H interstitial in amorphous In-Ga-Zn-O (In:Ga:Zn = 4:1:1), charge state +1, hydroxyl group, bonds O–Ga 1.98 Å, O–Zn 2.05 Å, O–In 2.23 Å, nearest H···O contact 1.56 Å by r2SCAN (remark: a learned potential made the glass; this method's wavenumbers just missed their lab check) => harmonic O–H stretch wavenumber 2598 1/cm, O–H bond length 1.023 Å, Bader charge on H 0.63 e